Simulation summary

Compound & Space group & System & Theory & Remark & Result \\
\hline
BaPbPtO3 & C2/m & - & HSE & doubtful: this method may have relaxed the cell to another structure than the given one & harmonic mean of the directional hole effective masses 1.464 m₀ \\
Pb2Sn2Se2STe & Cm & +3% biaxial strain in (001), no Poisson relaxation & GGA-PBEsol & without LO-TO splitting & maximum zone-center phonon frequency (no LO-TO splitting) 167 cm-1 \\
Sc2ZrZn3 & P4/mmm & - & GGA-PBEsol & - & bulk resistivity × MFP, basal plane 14.77 10⁻¹⁶ Ω m²; ρ_0λ along c 18.12 10⁻¹⁶ Ω m²; Poisson's ratio from the Hill-averaged bulk and shear moduli 0.287; longitudinal wave velocity of the polycrystalline aggregate 5.154 km/s; transverse acoustic velocity v_T in polycrystalline form 2.814 km/s; θ_D^el 357.2 K \\
Co2Al2Si & P-3m1 & +2% uniaxial strain along [0001], other dimensions held & GGA-PBEsol & - & wavenumber of the lowest-lying optical phonon at the Brillouin zone centre (negative if imaginary) 222.3 cm-1 \\
Sr2Ga2Al2TeS7 & Cm & - & GLLB-SC & - & theoretical smallest direct gap 4.585 eV \\
Au2InPdSb2 & R3m & - & LDA & doubtful: it includes the strain energy of another functional's geometry & ΔH_f -0.1 eV atom⁻¹ \\
Sc6CoRu3Ni2 & I4mm & - & LDA & doubtful: it includes the strain energy of another functional's geometry & alloy formation enthalpy from the P4/mmm parent compounds Sc3Ru2Ni and Sc3Co2Ni -12.07 meV per atom \\
InAl3P2SbAs & Cm & - & PBE0 & - & shear modulus (VRH average) 39.86 GPa; E_VRH 101.0 GPa; highest zone-center phonon frequency of the computed cell 396.1 cm-1; alloy formation enthalpy from the Cmm2 parent compounds InAl3P2Sb2 and InAl3P2As2 12.05 meV per atom; Poisson's ratio from the Hill-averaged bulk and shear moduli 0.267; empirically predicted hardness H_V 6.019 GPa \\
In2Ga3Sb5 & I-4m2 & - & SevenNet-l3i5 (machine-learned potential) & - & V/N 32 Å^3/atom \\
Ca2MgPAs & Cmc21 & - & PET-OMat-S (machine-learned potential) & - & incompressibility 46 GPa \\
MgCd4S2Se3 & R3m & - & BLYP & - & ΔH_f -0.9 eV atom⁻¹ \\
GeSe & I4/mmm & at 2 GPa & MS2 & - & DOS near E_F (about ±0.2 eV) 0.154 states/eV per atom; average v_F 6.129 10⁵ m/s \\
ZrTiN2 & P-6m2 & - & GGA-PBEsol & - & ΔH_f -1.8 eV atom⁻¹ \\
Hf2Ti2O & P4/mmm & +2% [110] uniaxial strain, lateral dimensions fixed & r²SCAN & - & wavenumber of the lowest-lying optical phonon at the Brillouin zone centre (negative if imaginary) 131.2 cm-1 \\
MgNi2Ga & P4/mmm & on the lattice of MgPd2Ga & SevenNet-l3i5 (machine-learned potential) & - & wavenumber of the lowest-lying optical phonon at the Brillouin zone centre (negative if imaginary) 50.98 cm-1 \\
CaCu & Cmcm & in the SrCu lattice & HSE & without LO-TO splitting & maximum zone-center phonon frequency (no LO-TO splitting) 149 cm-1 \\
Pt3Ag & Cmmm & - & r²SCAN & without LO-TO splitting & maximum zone-center phonon frequency (no LO-TO splitting) 208 cm-1 \\
HfNb3O6 & R-3 & - & GGA-PBEsol & doubtful & ε_s 14 \\
Ba2Co3IrAs4 & C222 & - & PET-OMat-S (machine-learned potential) & - & ΔH_f -0.6 eV atom⁻¹ \\
RbCsNa2SeS & Imm2 & - & MACE-MPA-0 (machine-learned potential) & - & shear modulus (VRH average) 11.04 GPa; E_VRH 28.28 GPa; Poisson's ratio from the Hill-averaged bulk and shear moduli 0.281; longitudinal wave velocity of the polycrystalline aggregate 3.321 km/s; transverse acoustic velocity v_T in polycrystalline form 1.834 km/s; θ_D^el 192.3 K \\
Ba2Y2O5 & C2/m & -3% strain applied along the [100] axis & BEEF-vdW & - & V/N 18 Å^3/atom \\
NbRuGe & P-6m2 & - & PET-MAD-S 1.6 (machine-learned potential) & - & V/N 15 Å^3/atom \\
RhClIBr & C2 & - & HSE06+D3 & - & highest zone-center phonon frequency of the computed cell 300.9 cm-1; alloy formation enthalpy from the C2/m parent compounds RhClI2 and RhClBr2 6.260 meV per atom \\
MnSTe & F-43m & in the ReSTe lattice & PET-OMat-S (machine-learned potential) & - & wavenumber of the lowest-lying optical phonon at the Brillouin zone centre (negative if imaginary) 82.28 cm-1 \\